Simulation summary

compound  space group  case  functional  remark  result
cubic ordered Mg0.75Cd0.25Te  P-43m  platinum substituting for cadmium, atomically ordered alloy  r2SCAN+rVV10 with HSE06 band edges  -  0–0 transition energy for hole capture starting from charge state -1 1.67 eV; dFC (hole capture, initial charge state -1) 0.28 eV; ⟨ħω⟩ (h⁺ capture, initial q = -1) 21 meV; Huang–Rhys factor S (lower bound, hole capture, q = -1) 13.6; classical barrier ΔEb for non-radiative hole capture in the -1 charge state 1.71 eV; emission bandwidth at 300 K for hole capture by a center of charge -1 0.29 eV
wurtzite gallium nitride  -  defect pair of manganese substituting for gallium and a gallium vacancy, charge -2, spin 3/2, about Cs symmetry, nucleus: Mn with 4 N at 1.72 to 1.99 Å, part of the defect and with the most spin  r2SCAN on HSE06 geometries  not checked against measurements; may be spin-contaminated  CQ(⁵⁵Mn) 61.9 MHz
reaction 5 Ti(CH3)2Cp2(g) + 13 SiH4(g) → Ti5Si3(s) + 10 cyclo[CH(SiH3)CHCHCHCH](g) + 5 C2H4(g) + 16 H2(g)  -  -  ωB97M(2) with measured sublimation enthalpies and rev-vdW-DF2's formation energy of the solid  the same calculation in ωB97M-V missed its lab check  reaction enthalpy ΔH at T = 298 K 6.93 eV
amorphous In-Ga oxide (In:Ga = 1:1)  -  O atom (bonded to 3 In at 2.13 to 2.16 Å), defect-free, quenched sample 5  r2SCAN with semicore states  such values missed their lab check; a learned potential made the glass  ¹⁷O NMR quadrupolar coupling parameter C_Q 2.58 MHz
indium zinc oxide (amorphous, 1 In per 5 Zn)  -  O atom (neighbours Zn at 1.97 Å (which has 4 O), Zn at 1.98 Å (4 O), Zn at 1.99 Å (4 O), In at 2.10 Å (5 O); 3.58 Å from the defect) at an O vacancy (charge +2; the missing O was bonded to 1 In and 2 Zn; nearest metals In at 2.1 Å, Zn at 2.3 Å, Zn at 2.4 Å, Zn at 3.1 Å and Zn at 3.1 Å)  r2SCAN with half a core hole  such values missed their lab check; a learned potential made the glass  O K-edge XANES onset shift (same atom, with defect minus without) -0.20 eV; centre-of-gravity shift of the O K-edge absorption spectrum with respect to the same atom in the defect-free cell 0.01 eV
indium gallium oxide (amorphous, 3 In per 1 Ga)  -  O atom (bonded to 3 In and 1 Ga; 3.26 Å from the defect) at interstitial H (charge +1; as a hydroxyl; nearest metals In at 2.4 Å, In at 2.6 Å, In at 2.6 Å, In at 2.8 Å and In at 2.9 Å)  HSE06 on r2SCAN geometries  such values missed their lab check; a learned potential made the glass  ¹⁷O NMR quadrupolar coupling parameter C_Q -2.57 MHz
V_N near the Al2O3/Al0.25Ga0.75N(0001) interface  -  d = 0.9 Å from interface 2 into Al0.25Ga0.75N, (000-1) N-face of Al0.25Ga0.75N abutting Al2O3, NN: 1 Al + 3 Ga  HSE06  one site in one model; a metastable level; this method missed its lab check  vertical CTL from q = +2 to q = +1 with respect to the Al0.25Ga0.75N VBM 2.09 eV; reorganization energy in the final charge state, q = +2 → +1 1.09 eV; vertical CTL from q = +1 to q = +2 with respect to the Al0.25Ga0.75N VBM -0.03 eV; reorganization energy in the final charge state, q = +1 → +2 1.03 eV; mass-weighted displacement ΔQ between charge states +2 and +1 3.7 amu^½ Å
Si3Ge:B (P-4m2, [B] = 1.9×10²⁰ cm⁻³, 0.521% of Si sites)  -  ordered alloy, periodic array of neutral dopants, site next to 4 Si, undoped r2SCAN lattice, site symmetry -42m, no SOC  TASK on r2SCAN geometries  not checked against measurements; another form is close in energy, and other methods may prefer it  valence-band shift ΔEv relative to the undoped crystal, aligned at the host cores 0.029 eV; Bloch spectral weight of the VB edge 99 %; B contribution to the valence band maximum 0.8 %; EC(doped) − EC(undoped) with the host cores aligned 0.009 eV; remaining spectral weight at the bottom of the conduction band 100 %; proportion of the CBM wavefunction residing on B 0.0 %
indium zinc oxide (amorphous, 1 In per 2 Zn)  -  O atom (bonded to 3 In and 2 Zn; 2.69 Å from the defect) at an O vacancy holding one H (charge +1; as H on metal; the missing O was bonded to 2 In and 2 Zn; nearest metals Zn at 1.9 Å, In at 2.0 Å, Zn at 2.3 Å, In at 2.4 Å and Zn at 3.3 Å)  r²SCAN  such values missed their lab check; a learned potential made the glass  ¹⁷O NMR quadrupolar coupling parameter C_Q 2.12 MHz; η (EFG) 0.35
Si on Hf's site near the interface of monoclinic HfO2(001) on amorphous SiO2  -  site bonded to 7 O atoms, 3.9 Å on the monoclinic HfO2 side of interface 1  r²SCAN  one site in one model; includes a wider rearrangement of the stack; involves a charge at which the stack's own anions bond to each other; the same calculation in HSE06 missed its lab check  effective U for charge state +1 0.00 eV
otherwise clean AlN(10-10) surface  -  reaction H2(g) + Cl* → H* + HCl(g) (exchange with a surface group; the molecule's H atom bonds to the surface group's Cl atom, and the rest of the molecule stays on the surface) at a surface Al atom, H on an adjacent N, 1.23 nm² surface cell  HSE06-D3(BJ)//r2SCAN+rVV10  not checked against measurements  E_ads of the unreacted molecule (negative = bound) -0.35 eV; reaction energy ΔE, separated reactants → separated products 2.43 eV
amorphous Si2N2O surface with 1.7 NH2/nm², 3.4 OH/nm² and 3.4 NH/nm²  -  etch step (*N)(*O)2SiF + HF(g) → (*N)(*O)SiF2 + *OH (HF breaking the Si-O back bond, with a neighbouring group of the surface as the proton's relay), bond cleavage at the Si initially bound to F (1.59 Å), O (1.62 Å), O (1.62 Å) and N (1.70 Å), the broken bond being 1.62 Å long, 1.18 nm² cell  r2SCAN+rVV10  this method missed its lab check on barriers; its edge-sharing tetrahedra may be unusually reactive; one patch of a glass that a learned potential made; one site of one small amorphous model; the saddle may be that of another motion; the surface is metastable, as it has a lower form  forward barrier from the adsorbed state 1.88 eV; ΔE‡ measured from the separated reactants 1.05 eV; activation energy of the reverse reaction 1.50 eV